{"compound": "ordered Zr0.5Ti2.5Fe2Cu", "space_group": "I4/mmm, No. 139", "method": "DFT-PBEsol", "ΔH_f [eV atom⁻¹]": -0.27}
{"compound": "ordered BaZn0.5Cd0.5", "space_group": "Imm2, No. 44", "method": "DFT-PBEsol", "ΔH_f [eV atom⁻¹]": -0.18}
{"compound": "Ti6P3Se4S2", "space_group": "C2/m, No. 12", "method": "r²SCAN+D3(BJ)", "ΔH_f [eV atom⁻¹]": -1.35}
{"compound": "Hf3PtCu2Zn3", "space_group": "P-62m, No. 189", "method": "TM", "ΔH_f [eV atom⁻¹]": -0.36}
{"compound": "Mn5Al6", "space_group": "Immm", "method": "r²SCAN+rVV10", "ΔH_f [eV atom⁻¹]": -0.28}
{"compound": "TiFeN", "space_group": "P4/nmm, No. 129", "method": "DFT-HSE06", "ΔH_f [eV atom⁻¹]": -1.17}
{"compound": "Co2B3", "space_group": "P63/mmc, No. 194", "method": "r²SCAN+rVV10", "ΔH_f [eV atom⁻¹]": -0.05}
{"compound": "Ni2Cu3", "space_group": "Immm, No. 71", "method": "DFT-r2SCAN", "ΔH_f [eV atom⁻¹]": 0.04}
{"compound": "Mg3CdGeO6", "space_group": "R3m, No. 160", "method": "DFT-PBEsol", "ΔH_f [eV atom⁻¹]": -1.92}
{"compound": "AlBiTe", "space_group": "Pnma", "method": "DFT-r2SCAN", "remark": "doubtful: it includes the strain energy of another functional's geometry", "ΔH_f [eV atom⁻¹]": -0.29}
{"compound": "C7H5As", "space_group": "Pc, No. 7", "method": "r²SCAN+rVV10", "ΔH_f [eV atom⁻¹]": 0.28}
{"compound": "MgNi2Al", "space_group": "P63/mmc, No. 194", "method": "mBEEF", "ΔH_f [eV atom⁻¹]": -0.39}
{"compound": "Ca3Mn2CoRu3P6", "space_group": "F222", "method": "DFT-PBEsol", "ΔH_f [eV atom⁻¹]": -0.91}
{"compound": "ZrCu4Cd", "space_group": "F-43m, No. 216", "method": "DFT-PBEsol", "ΔH_f [eV atom⁻¹]": -0.18}
{"compound": "VSSe", "space_group": "Cm, No. 8", "method": "r²SCAN+D3(BJ)", "ΔH_f [eV atom⁻¹]": -0.97}
{"compound": "ordered Hg0.125Mg0.875S0.75Se0.25", "space_group": "P3m1, No. 156", "method": "PBEsol+D3(BJ)", "remark": "doubtful: it includes the strain energy of another functional's geometry", "ΔH_f [eV atom⁻¹]": -1.25}
{"compound": "LaLuK2F8", "space_group": "P4/mmm, No. 123", "method": "PBEsol+D3(BJ)", "remark": "doubtful: it includes the strain energy of another functional's geometry", "ΔH_f [eV atom⁻¹]": -3.96}
{"compound": "Ag4AuSnSb2", "space_group": "P-4m2, No. 115", "method": "PET-MAD-S 1.6 (machine-learned potential)", "ΔH_f [eV atom⁻¹]": 0.12}
{"compound": "ordered Zr0.5Ti1.5N", "space_group": "Imma, No. 74", "method": "SevenNet-l3i5 (machine-learned potential)", "ΔH_f [eV atom⁻¹]": -1.30}
{"compound": "MgScS2", "space_group": "R-3m, No. 166", "method": "DFT (LDA)", "ΔH_f [eV atom⁻¹]": -1.79}
{"compound": "PbNb6Se16", "space_group": "Amm2, No. 38", "method": "DFT-HSE06", "remark": "doubtful: it includes the strain energy of another functional's geometry", "ΔH_f [eV atom⁻¹]": -0.51}
{"compound": "NaPbCoH6", "space_group": "Cm, No. 8", "method": "MACE-MPA-0 (machine-learned potential)", "remark": "doubtful: it relaxed to a cell whose proportions differ from the given one's by over 8%", "ΔH_f [eV atom⁻¹]": -0.04}
{"compound": "VCr7", "space_group": "I4/mmm", "method": "optB88-vdW", "remark": "doubtful: it includes the strain energy of another functional's geometry", "ΔH_f [eV atom⁻¹]": -0.03}
{"compound": "ordered BaHf0.5Zr0.5F6", "space_group": "C222, No. 21", "method": "DFT-HSE06", "ΔH_f [eV atom⁻¹]": -4.06}
{"compound": "ordered Cd0.5Zn0.5Se0.25Te0.75", "space_group": "Pmm2, No. 25", "method": "WC", "remark": "doubtful: it includes the strain energy of another functional's geometry", "ΔH_f [eV atom⁻¹]": -0.42}
{"compound": "InPd6Te", "space_group": "P4/mmm, No. 123", "method": "r²SCAN+SOC", "ΔH_f [eV atom⁻¹]": -0.35}
{"compound": "HfPtCuIn", "space_group": "F-43m, No. 216", "method": "RPA@r²SCAN", "ΔH_f [eV atom⁻¹]": -0.60}
{"compound": "AuSi4", "space_group": "Ccce, No. 68", "method": "DFT (LDA)", "ΔH_f [eV atom⁻¹]": 0.18}
{"compound": "Nb4Mn3Fe", "space_group": "Pmmm, No. 47", "method": "TM", "remark": "doubtful: it includes the strain energy of another functional's geometry", "ΔH_f [eV atom⁻¹]": -0.13}
{"compound": "TiMoHfO9", "space_group": "P4mm", "method": "r²SCAN+rVV10", "remark": "doubtful: it includes the strain energy of another functional's geometry", "ΔH_f [eV atom⁻¹]": -1.96}
{"compound": "Nb2Co3Ag2", "space_group": "R3m, No. 160", "method": "DFT-r2SCAN", "ΔH_f [eV atom⁻¹]": 0.36}
{"compound": "L10 FePd", "space_group": "P4/mmm, No. 123", "method": "MACE-MPA-0 (machine-learned potential)", "ΔH_f [eV atom⁻¹]": -0.05}